DFT results

TASK predicts that substitutional C on an O site with added H near the amorphous Al2O3/amorphous InGaZnO4 interface (0.1 Å into the amorphous InGaZnO4 from interface 2) (remark: one site in one model; a metastable level in HSE06; the passivant doesn't stay bonded at the defect; an unsure charge correction; its depth differs with its charge; the same calculation in HSE06 missed its lab check) has a thermodynamic charge-state transition energy (+2/+1) measured from the valence band top of amorphous InGaZnO4 of 1.46 eV.
TASK predicts that substitutional Cu on an Ga site with added H near the amorphous SiO2/amorphous InGaZnO4 interface (2.8 Å into the amorphous InGaZnO4 from interface 1) (remark: one site in one model; a metastable level in HSE06; the glass itself may hold the carrier; not checked against measurements) has a thermodynamic charge-state transition energy (+1/0) measured from the valence band top of amorphous InGaZnO4 of 0.28 eV.